{"compound": "bare RuO2(110)", "system": "etch step CF4(g) → CF3 (on 1 Ru) + F (on 1 Ru), where the CF3 is held only through its F, with no bond from its C to the surface (CF4 breaking its C-F bond), 1.18 nm² cell", "method": "rev-vdW-DF2//r2SCAN+rVV10", "remark": "not checked against measurements; a far lower form of the product probably exists; its electronic state is in doubt; r2SCAN+rVV10's magnetism here may be an artefact", "barrier height for the reverse reaction [eV]": -0.02}
{"compound": "tantalum mononitride (TaN)", "space_group": "Fm-3m", "system": "freestanding NW (wire axis ∥ [110], D = 0.78 nm), 14 atoms per unit cell, composition Ta7N7", "method": "r2SCAN meta-GGA", "remark": "not checked against measurements; magnetic here, unlike the bulk, perhaps spuriously", "energy per atom relative to the bulk crystal at 0 K [eV/atom]": 0.669, "(E − E_bulk)/A at 0 K (A the nominal surface area) [J/m2]": 1.97}